First-principles data

According to GFN1-xTB (tight binding), rhombohedral SiSn (No. 160) (+1.8% shear strain between [1-100] and [11-20]) has an energy relative to the unstrained cell of 0.508 meV/atom and a shear stress of 0.346 GPa.
According to MACE-MPA-0 (machine-learned potential), orthorhombic RuOsB4 (No. 25) (-1% biaxial strain in the (001) plane) has an energy relative to the unstrained cell of 3.471 meV/atom and a mean in-plane stress, positive in tension of -6.410 GPa.